Sc4CN3 in Pm-3m | PET-MAD-S 1.6 (machine-learned potential) | shear modulus (Hill average) 148.3 GPa | Young's modulus (Hill average) 349.8 GPa | elastic constant C11 368.5 GPa | elastic constant C12 88.36 GPa | elastic constant C44 154.1 GPa | Poisson's ratio (Hill average) 0.179